DFT results

When a surface In atom (bonded to 5 O, and to N of the adsorbate; 1.0 Å below the adsorbate-free surface's top heavy atom; one of 2 alike) beside intact adsorbed HfCp(NMe2)3 on adsorbate-free In2O3(111) in the bixbyite structure (coverage 0.56 per nm²) is calculated with r²SCAN on r²SCAN+rVV10 geometries (remark: at best metastable, as a reacted form is lower), the Bader charge on In in the ground state is 1.90 e and the Bader charge on In in the core-hole state, including the charge of the hole is 2.30 e.
When an H atom (neighbours In at 1.85 Å (which has 4 O), Zn at 1.87 Å (4 O), In at 2.34 Å (3 O); nearest O at 2.42 and 2.47 Å) at an O vacancy with one H 3.6 Å away (charge -1; as H on metal; the missing O was bonded to 3 In and 1 Zn; the metals nearest to the vacant site are In at 1.7 Å, In at 2.0 Å, In at 2.3 Å, In at 3.5 Å and In at 3.9 Å) in amorphous multicomponent oxide with In, Ga and Zn cations in a mole ratio of 10:1:1 is calculated with LAK on r²SCAN geometries (remark: such values missed their lab check, which had only other elements; a learned potential made the glass; it may ionize in a larger cell; metals trap two of the electrons, and in HSE06 such forms are almost never as stable as charge +1), the electric quadrupole coupling constant C_Q of the ²H nucleus is -0.038 MHz and the η_Q is 0.88.
When SiHI2* dissociation to SiHI* + I* on the Ru/Si termination of CsCl-type RuSi(110), Si-precovered at 14.4 nm⁻² (0.97 nm² cell) is calculated with rev-vdW-DF2, the Si-I separation at the saddle point for the dissociating bond is 2.77 angstrom, the magnitude of the TS imaginary frequency with the slab atoms held fixed is 31 cm⁻¹, the total net Bader charge of the adsorbed species in the TS geometry is -0.38 e and the ΔE_ZPE‡ for the forward reaction is -0.02 eV.
When a Ga atom (bonded to 4 O at 1.82 to 1.97 Å) in amorphous In-Ga-Zn oxide (In:Ga:Zn = 5:1:6) (defect-free, quenched sample 6) is calculated with HSE06 on r²SCAN geometries (remark: such values missed their lab check; a learned potential made the glass), the ⁷¹Ga quadrupole coupling constant (C_Q) is 26.0 MHz.
When the vapor-phase abstraction reaction of SiHCl3 with fluorine atoms producing SiCl3 and HF is calculated with PBE0-D3(BJ)//ωB97X-D3(BJ), the enthalpy change of the reaction at 298 K is -184.0 kJ mol⁻¹.
We ran DFT (r2SCAN) on Al3Sc [Pm-3m, no. 221] (L12 structure, in shear on (110) along [1-10], other stresses relaxed) and found that its shortest Al–Al bond length at peak stress among bonds present in the unstrained crystal is 2.79 angstrom, its longest Al–Al bond length at peak stress (bonds as defined in the unstrained crystal) is 3.06 angstrom, its minimum Al–Sc distance at maximum stress among atoms that are neighbors in the unstrained crystal is 2.79 angstrom and its maximum Al–Sc bond length at peak stress (bonds as defined in the unstrained crystal) is 3.06 angstrom.
When the Fe adatom on single-layer 1T-HfS2 is calculated with DFT-PBEsol (remark: the same calculation in r2SCAN+rVV10 missed its lab check on barriers), the hopping diffusion barrier E_hop along the lowest-barrier direction is 1.420 eV.
When HF2⁻ attack on a SiHF2-GeH3 cluster representing SiGe with Si–Ge bond rupture in aqueous medium (3 further explicit waters, etchant at 1 mol/L, associative path) is calculated with ωB97M-V/C-PCM//B3LYP-D4 (remark: this method missed its lab check), the relative Gibbs energy of TS1 (Si-F formation, 25 °C, separated reactants taken as zero) is 22.3 kJ mol⁻¹.
When H_i–Y_Zr in zircon-type ZrSiO4 (charge 0, atom: O with 1 Si at 1.61 Å, 1 Y at 2.20 Å and 1 Zr at 2.20 Å, 2.2 Å from the defect) is calculated with HSE06 ΔSCF on r²SCAN geometries (remark: such values missed their lab check), the E_B(O 1s) − E_B(O 1s, perfect crystal) is -0.35 eV.
We ran harmonic transition-state theory on RPBE//rev-vdW-DF2 on hydrogen loss from adsorbed cyclo[CH2CH2CH2CH2CH2] forming cyclo[CH2CH2CH2CH2CH]* and H* on Al/Cu-terminated θ-CuAl2(101) (remark: the reactant is unbound in this method, so this means little) and found that its log10 k_fwd (s⁻¹) at 200 °C is -4.6, its log10 k_fwd (s⁻¹) at 300 °C is -1.7 and its log10 k_fwd (s⁻¹) at 400 °C is 0.3.
We ran hybrid DFT (HSE06) on Ta on Ga's site in zinc-blende GaAs [F-43m] (charge 0, spin 1, about Td symmetry, nucleus: As with 4 Ga at 2.45 to 2.46 Å, 6.2 Å from the atom with the most spin, mean of 12 alike) (remark: the isotropic part lacks core polarization; in a test radical the isotropic part was over 25% off the all-electron value) and found that its ⁷⁵As isotropic hyperfine coupling constant a_iso is 4.13 MHz and its axial hyperfine interaction parameter b for ⁷⁵As (where A∥ = a + 2b) is 0.39 MHz.
When a HfSSe-on-HfS2 heterobilayer at a fractional upper-layer shift of 7/12 of the long unit-cell diagonal from the AbC CbA registry, HfSSe ordered S-Hf-Se bottom to top (sites lettered from the bottom, anions in capitals, strained to a common lattice, AbC AcB is at 1/3) is calculated with r²SCAN+rVV10 (remark: not checked against measurements), the total energy relative to the AbC AcB stacking is 5.94 meV per unit cell, the distance from the top atomic plane of the lower layer to the bottom atomic plane of the upper layer is 3.135 angstrom and the electrostatic potential offset between vacuum plateaus (top minus bottom) is -51.1 mV.
When h-BN-like ZnO with 8.33% Ca substitution on the cation sublattice, layers constrained to be planar (clamped to the wurtzite phase's (0001) plane at +1% biaxial strain, one quasi-random Zn44Ca4O48 cell) is calculated with r²SCAN+rVV10, the volume/cation is 22.55 Å^3, the c/a is 1.444 and the (σ_xx + σ_yy)/2 with z along the plane normal, tensile positive is -14.2 GPa.
When CaTiO3 perovskite, 1 Ca replaced by K and 1 Ti replaced by Ta, 8 formula units (one quasi-random cell, stress-free, space group P1, pseudocubic axes a ≤ b ≤ c, single domain at 0 K and fixed strain) is calculated with DFT (LDA) (remark: the same calculation in r2SCAN+rVV10 missed its lab check; the perovskite cell's tilts and polarity may come from its cation order; the cell is polar, so this may be a frozen ferroelectric's response; r2SCAN+rVV10 overestimates undoped CaTiO3's permittivity), the effective k value along a over ±1 MV/cm is 140, the electric-field-induced polarisation at 1 MV/cm along the stiffer of the ±a directions is 10.93 μC cm⁻², the energy stored per unit volume at 1 MV/cm along a, in the less easily polarised sense is 4.89 J/cm³, the ΔP_a at E = 1 MV/cm (softer polarity) is 13.61 μC cm⁻² and the energy stored per unit volume at 1 MV/cm along a, in the more easily polarised sense is 5.93 J/cm³.
When antipolar Pbca-Hf0.5Zr0.5O2 with 12.5% of the host cations replaced by titanium (clamped to the polar phase's (111) plane at +2% biaxial strain, in its own lowest orientation, one quasi-random Hf14Zr14Ti4O64 cell) is calculated with DFT (LDA) (remark: not checked against measurements), the total energy difference with respect to the Pca2_1 ferroelectric film is -0.4 meV per formula unit.
We ran DFT (r2SCAN) on an O atom (bonded to 3 Ga; 1.91 Å from the defect) at an O vacancy (charge 0; the missing O was bonded to 3 Ga; nearest metals Ga at 1.2 Å, Ga at 1.7 Å, Ga at 2.6 Å, Ga at 3.1 Å and Ga at 3.1 Å) in amorphous Ga-Zn oxide (Ga:Zn = 5:1) (remark: such values missed their lab check; a learned potential made the glass; includes a lasting rearrangement of the glass) and found that its ¹⁷O C_Q is 5.55 MHz and its η_Q is 0.49.
We ran rev-vdW-DF2 on the reaction IrCp(CO)2* → Ir(CO)2* + (Cp)* on Ir(111) precovered with 1.2 (Cp) per nm² (1.61 nm² cell) (remark: this method missed its lab check on clean surfaces' barriers) and found that its energy of the activated complex relative to the reactant in the gas phase is -2.83 eV and its change in transition-state energy from the clean surface, with both energies relative to the gas is 0.32 eV.
We ran rev-vdW-DF2 on CHCNH2 adsorbate on Al/Cu-terminated η2-CuAl(001) slab (axes b < c < a) (remark: this method missed its lab check) and found that its binding energy to the surface (negative if bound) is -2.63 eV and its formation energy w.r.t. CH4(g) + NH3(g) + H2(g) is 2.47 eV.
We ran B3LYP-D4/C-PCM with no outer waters on aqueous [Ag(C3H2O4)2]³⁻ (linear, singlet, ligand bound by 2 carboxyl O; ligand, in any protonation state: malonate) and found that its Ag–O(carboxyl) bond length is 2.130 angstrom.
When F_i–Ti_Zr in monoclinic ZrO2 [P21/c, no. 14] (charge -2, spin 1/2, about C1 symmetry, nucleus: F with 3 Zr at 2.21 to 2.38 Å and 5 O at 2.30 to 2.53 Å, part of the defect, 3.26 Å from the atom with the most spin) is calculated with DD-PBE0 on HSE06 geometries, the Fermi contact hyperfine constant for ¹⁹F is 0.07 MHz, the anisotropic hf coupling A_aniso of ¹⁹F (A∥ = A_iso + 2A_aniso) is 3.18 MHz and the atomic spin population (Voronoi partitioning) is 0.003 electrons.
We ran PBEsol ΔSCF on r²SCAN+rVV10 geometries on a C atom (in C2H5Zn; bonded to 3 H and C) of the adsorbed product of the step ZnEt2 → ZnEt* + Et* on bare (111)-oriented nickel surface (coverage 1.20 per nm²) (remark: not checked against measurements; the product may have lower forms; the hole is probably overscreened in this small cell; a charge-transfer final state, so the main line may lie higher) and found that its ΔBE (C 1s, adsorbate-free surface WF added) vs. C bonded to 3 H and C in DEZn gas is -0.91 eV.
When Vac_Sc–Al_Sc in C-type Sc2O3 (charge 0, C1 symmetry, atom: the defect's Al, with 5 O as neighbours) is calculated with DFT (r2SCAN), the on-site force constant along the stiffest axis (all other atoms fixed) is 22.6 eV/Å², the self-force constant along the middle principal axis with the rest of the lattice frozen is 20.0 eV/Å² and the smallest eigenvalue of the on-site force-constant matrix with all other atoms held fixed is 12.2 eV/Å².
We ran harmonic transition-state theory on optB88-vdW//rev-vdW-DF2 on the reaction Zr(C2H5)CpCl2* → ZrCpCl2* + C2H5* on Al-terminated D023-ZrAl3(110) (remark: the same calculation in rev-vdW-DF2 missed its lab check on barriers) and found that its log10 of the reverse reaction rate per site in s⁻¹ at unit coverages and 300 °C is 6.8.
We ran transition-state theory on HSE06-D3(BJ)//r²SCAN+rVV10 on the ligand transfer F* + AlCl(CH3)2 → CH3* + AlFCl(CH3), which hands CH3 to a top Al atom (originally bonded to 5 F) on α-AlF3 (11-20) surface (1.39 nm² cell) (remark: r2SCAN+rVV10 missed its lab check on barriers; a higher saddle may lie on the way; a lower path may exist; the products lie above the transition state) and found that its log10 of the first-order rate constant in s⁻¹ for reaction of the adsorbed reactant at 150 °C is 7.4, its log10 of the first-order rate constant in s⁻¹ for reaction of the adsorbed reactant at 250 °C is 8.4 and its log10 of the first-order rate constant in s⁻¹ for reaction of the adsorbed reactant at 350 °C is 9.2.